TaCl5 adsorbed on Ru(0001), with a full layer of H in fcc hollows, coverage 0.99 per nm², intact / r²SCAN+rVV10 / closest nonbonded contact between adsorbate Ta and surface Ru: 4.36 Å / largest change in Ta-Cl bond length on adsorption: 0.043 Å